We ran PBEsol on HSE06 geometries on an interstitial iron atom in α-gallium(III) nitride (charge +2, spin 2, about Cs symmetry, nucleus: N with 4 Ga at 1.97 to 2.00 Å, 2.45 Å from the atom with the most spin, mean of 2 alike) and found that its isotropic part of the nitrogen-14 hyperfine tensor is 4.66 MHz, its ¹⁴N anisotropic hyperfine constant b (A∥ = a + 2b) is 0.92 MHz, its C_Q(¹⁴N) is -0.56 MHz and its net unpaired spin inside the atomic Voronoi polyhedron is 0.062 electrons. We ran HSE06 on C on Al's site in wurtzite AlN (P63mc) (charge -2, spin 1/2, about Cs symmetry, nucleus: N with 4 Al at 1.80 to 2.16 Å, 2.78 Å from the atom with the most spin) (remark: this charge is never the stable one) and found that its isotropic part of the nitrogen-14 hyperfine tensor is 12.6 MHz, its ¹⁴N anisotropic hyperfine constant b (A∥ = a + 2b) is 2.45 MHz, its C_Q(¹⁴N) is -0.47 MHz, its quadrupole asymmetry parameter is 0.20, its net unpaired spin inside the atomic Voronoi polyhedron is 0.047 electrons and its s contribution to the site's PAW-sphere spin magnetisation is 0.005 electrons. When a gold-on-silicon substitution in beta-silicon nitride (P63/m) (charge 0, spin 1/2, about C1 symmetry, nucleus: N with 3 Si at 1.73 to 1.74 Å, 2.67 Å from the atom with the most spin) is calculated with HSE06 (remark: the ground state is unsure), the isotropic part of the nitrogen-14 hyperfine tensor is 3.70 MHz, the ¹⁴N anisotropic hyperfine constant b (A∥ = a + 2b) is 1.73 MHz, the C_Q(¹⁴N) is -2.21 MHz, the quadrupole asymmetry parameter is 0.21, the net unpaired spin inside the atomic Voronoi polyhedron is 0.029 electrons and the s contribution to the site's PAW-sphere spin magnetisation is 0.002 electrons. We ran DD-PBE0 on HSE06 geometries on an iron-on-silicon substitution in disilicon dinitride oxide (Cmc21) (charge 0, spin 2, about C1 symmetry, nucleus: N with 2 Si at 1.73 Å and 1 Fe at 1.81 Å, 1.81 Å from the atom with the most spin) and found that its isotropic part of the nitrogen-14 hyperfine tensor is 1.50 MHz, its ¹⁴N anisotropic hyperfine constant b (A∥ = a + 2b) is -3.92 MHz and its net unpaired spin inside the atomic Voronoi polyhedron is -0.132 electrons.